Calculations on Co3PdGeSi3 in R3 with PBE+rVV10L yield a calculated band gap of 0.00 eV.